Calculated properties

Within DFT-PBE, Mn₂Co₃Ni₃ [P-4m2] (+2% strain along the [001] axis, no transverse cell relaxation) (remark: doubtful) is found to have an energy relative to the unstrained cell of 2.718 meV/atom.